Calculated properties

bare cubic TaN(100), distorted versus amorphous SiO2 with 4.1 OH per nm², initial uptake of tricarbonyl(1,3-cyclohexadiene)ruthenium with no inhibitor, precursor at 10 Pa | transition-state theory on rev-vdW-DF2//r2SCAN+rVV10 (no better than guessing on published processes) (remark: this method missed its lab check on sticking probabilities; first steps on ideal surfaces, not a film's selectivity; one patch of a glass that a learned potential made; the limits are for a further step that takes 1 s or no time; the slab has a lower form; this approach missed its lab check on selectivity; uptake on SiO2 may be too low; uptake on TaN(100) may be too high) | lower limit of log10 of the uptake rate on TaN(100) over that on SiO2 (150 °C) 5.1 | lower limit of log10 of the uptake rate on TaN(100) over that on SiO2 (250 °C) 5.2 | lower limit of log10 of the uptake rate on TaN(100) over that on SiO2 (350 °C) 5.3 | upper limit of log10 of the uptake rate on TaN(100) over that on SiO2 (150 °C) 14.5 | upper limit of log10 of the uptake rate on TaN(100) over that on SiO2 (250 °C) 14.6 | upper limit of log10 of the uptake rate on TaN(100) over that on SiO2 (350 °C) 12.9